We ran optB88-vdW on Pt substituting for Te in TeO3 in R-3c (1 in 8) and found that its total spin magnetic moment of the cell is 1.911 μ_B and its maximum atom-resolved spin moment is 0.511 μ_B. We ran PBEsol+U on a neutral v(O) center (next to 3 Mg and 3 Ni) in Mg2NiO3 in P-3m1 (54-atom supercell) and found that its total spin magnetic moment of the cell is 18 μ_B and its maximum atom-resolved spin moment is 1.771 μ_B. We ran GGA-PBEsol on a neutral F(i) center in Si7CGe6 in R3 (28-atom supercell) (remark: doubtful) and found that its total spin magnetic moment of the cell is 0.002 μ_B and its maximum atom-resolved spin moment is 0.000 μ_B. When a Ni(Pt) center (site 1 of 4) in V2Pt9Ag in P4/mmm (substitution level 1/18) is calculated with r²SCAN (remark: doubtful), the total spin magnetic moment of the cell is 5.534 μ_B. We ran DSH on a neutral v(In) center in KInP in C2/m (36-atom supercell) (remark: doubtful) and found that its total spin magnetic moment of the cell is 1 μ_B. We ran HSE on a Ge(Tl) center in TlGaF6 in R-3 (substitution level 1/4) (remark: doubtful) and found that its total spin magnetic moment of the cell is 0.000 μ_B and its maximum atom-resolved spin moment is 0.000 μ_B. When Pb substituting for Lu in LiLuC2O6 in R-3 (1 in 4) is calculated with r2SCAN+rVV10, the total spin magnetic moment of the cell is 1 μ_B and the maximum atom-resolved spin moment is 0.195 μ_B. When Fe substituting for Cu in delafossite ScCuO2 in R-3m (1 in 7) is calculated with LDA+U, the total spin magnetic moment of the cell is 3 μ_B and the maximum atom-resolved spin moment is 3.178 μ_B. When a neutral v(Cl) center (site 4 of 6) in SbBrCl3 in P1 (30-atom supercell) is calculated with r2SCAN+D4, the total spin magnetic moment of the cell is 1 μ_B and the maximum atom-resolved spin moment is 0.196 μ_B. When a Br(Cl) center in EuFCl in P4/nmm (substitution level 1/8) is calculated with PBEsol+U, the total spin magnetic moment of the cell is 56 μ_B and the maximum atom-resolved spin moment is 6.746 μ_B. When a Mn(Cu) center in Ca2YCu2 in P4/mbm (substitution level 1/12) is calculated with r2SCAN+rVV10 (remark: doubtful), the total spin magnetic moment of the cell is 3.774 μ_B. We ran r2SCAN+rVV10 on a Fe(Os) center in OsClBr3 in Cc (substitution level 1/6) and found that its total spin magnetic moment of the cell is 16 μ_B and its maximum atom-resolved spin moment is 3.840 μ_B. We ran r2SCAN+rVV10 on Cr substituting for Ge in Ge in P-3m1 (1 in 36) (remark: doubtful: the moment doesn't fit the electron count, so bands are partly filled on this k-mesh) and found that its total spin magnetic moment of the cell is 2.588 μ_B and its maximum atom-resolved spin moment is 3.039 μ_B. We ran GGA-PBEsol on a neutral v(Mg) center in MgMnO2 in C2/m (32-atom supercell) and found that its total spin magnetic moment of the cell is 2 μ_B and its maximum atom-resolved spin moment is 4.141 μ_B. When an Ir(Ca) center (site 1 of 2) in Ca3V2O8 in C2/m (substitution level 1/12) is calculated with B3LYP, the total spin magnetic moment of the cell is 1 μ_B and the maximum atom-resolved spin moment is 0.832 μ_B. We ran TM on a neutral Ge-on-Ir antisite in TiMnIrGe in F-43m (32-atom cell) and found that its total spin magnetic moment of the cell is 1 μ_B and its maximum atom-resolved spin moment is 0.198 μ_B.